Simulation summary

gas-phase reaction V(NiPr2)4 → VH(NiPr2)3 + iPrN=CMe2 by r²SCAN-D4//PBE0-D3(BJ) (remark: not checked against measurements) -> enthalpy of activation at 298 K (one step) 190.8 kJ/mol
gas-phase reaction MoCp2 + SiH3OH → MoH(OSiH3)Cp2, second reactant: a molecular model of a lone silanol, in its smallest model; surface modeled: silica by r²SCAN-D4//ωB97X-D3(BJ) (remark: not checked against measurements) -> activation enthalpy at 298 K relative to the separated reactants on the triplet surface 74.8 kJ/mol
gas-phase reaction CoCp(CO) + SiH3NHSiH3 → CoH(N(SiH3)2)Cp(CO), second reactant: a molecular model of an imide bridge; surface modeled: silicon nitride by r²SCAN-D4//ωB97X-D3(BJ) (remark: not checked against measurements) -> activation enthalpy at 298 K relative to the separated reactants on the triplet surface 94.3 kJ/mol
gas-phase reaction W(OtBu)6 + H2O → W(OH)(OtBu)5 + tBuOH by ωB97M(2)//PBE0-D3(BJ) (remark: not checked against measurements; the barrier from the reactants' complex may be much higher) -> ΔH‡ (298 K), one step, relative to separated reactants 149.3 kJ/mol